Calculated properties

r2SCAN run on Na8CdSb2O10 (P-1), element: Na finished: binding energy Eb of the least strongly bound sodium atom = 1.98 eV, extraction voltage of the most weakly bound Na atom = 1.98 V, negative of the relaxation volume of the lowest-energy Na vacancy = 9.4 Å3, change in total magnetization of the cell upon extraction of one sodium atom = 1 μ_B